DFT results

According to HSE06+SOC, CB electrons in Be₂CdSe₃ (space group #43) has a Seebeck coefficient at 300 K and a carrier concentration of 1e+18 cm⁻³ of -319 uV/K, a Seebeck coefficient at 300 K and a carrier concentration of 1e+19 cm⁻³ of -155 uV/K and a Seebeck coefficient at 300 K and a carrier concentration of 1e+20 cm⁻³ of -66 uV/K.
According to HSE06+SOC, valence-band holes in BeCdSe₂ (space group #8) has a Seebeck coefficient at 300 K and a carrier concentration of 1e+18 cm⁻³ of 449 uV/K, a Seebeck coefficient at 300 K and a carrier concentration of 1e+19 cm⁻³ of 258 uV/K, a Seebeck coefficient at 300 K and a carrier concentration of 1e+20 cm⁻³ of 107 uV/K and a Seebeck coefficient at 300 K and a carrier concentration of 1e+21 cm⁻³ of 35 uV/K.